Simulation summary

- diamond cubic Si (Fd-3m), Zn on Si's site next to Zn on Si's site, net spin 1 μB at charge -1 and 0 μB at charge -2: r2SCAN (remark: depends on the cell's size; such barriers missed their lab check, and real ones can be far lower) Marcus-theory energy barrier to electron capture, initial charge -1 0.80 eV, Marcus activation energy for hole capture by the defect in charge state -2 2.14 eV
- polar orthorhombic HfO2 (Pca21), tungsten replacing hafnium (W(Hf)), total magnetization (μB): 0 for q = +2, 1 for q = +1: DD-r2SCAN (remark: such barriers missed their lab check, and real ones can be far lower) Marcus-theory energy barrier to electron capture, initial charge +2 1.62 eV, classical thermal barrier for hole capture from the 1D configuration-coordinate model, starting charge state +1 1.54 eV, Marcus activation energy for hole capture by the defect in charge state +1 1.29 eV